{"compound": "monoclinic HfO2 (-111) surface after fluorination (18.3 × 10¹⁴ F atoms/cm²)", "system": "surface Hf atom (bonded to 4 F and 4 O, and to N of the adsorbate; 2.5 Å below the adsorbate-free surface's top heavy atom) beside intact adsorbed benzotriazole, coverage 0.76 per nm²", "method": "r2SCAN ΔSCF on r2SCAN+rVV10 geometries", "remark": "its lab check passed, but had no case like this; the surface is metastable, as it has a lower form; a bond of the surface opens; less sure for a transition metal in a compound", "Hf 4f7/2 core-level shift with respect to the substrate line [eV]": 1.06, "Hf 4f7/2 BE shift from the substrate line (initial-state part only) [eV]": 1.01, "core-hole screening contribution to the Hf 4f7/2 BE shift relative to the substrate signal [eV]": 0.05}